Simulation summary

[r²SCAN] low-density non-crystalline InGaZnO4 (mass density 4.75 g/cm³), In atom (bonded to 5 O; 3.57 Å from the defect) at interstitial H (charge -1; as H on metal; nearest metals Ga at 1.7 Å, In at 2.0 Å, In at 2.4 Å, In at 3.2 Å and Ga at 3.4 Å) (remark: such values missed their lab check, which had only other elements; a learned potential made the glass; usually not the lowest form at this charge): ¹¹⁵In NMR quadrupolar coupling parameter C_Q = 138 MHz, electric field gradient asymmetry parameter = 0.07